First-principles data

crystal  symmetry  system  method  remark  result
CeOS  P3m1  sheet, 2 layers  HSEsol  doubtful  work function 5.78 eV
ZnInAlO₄(112̄0) surface  R3m  8.2 Å film  DFT (PBEsol)  doubtful: it includes the strain energy of another functional's geometry  surface energy 1.37 J/m2
GeSc₂SeTe₃(010) surface  Imm2  8.6 Å film  r2SCAN meta-GGA  -  electron affinity 4.07 eV
InAlO₃  R3c  neutral oxygen vacancy, 40-atom cell  HSE06@PBE  -  computed widest gap near the Fermi level 2.511 eV; computed gap between filled and empty levels 2.511 eV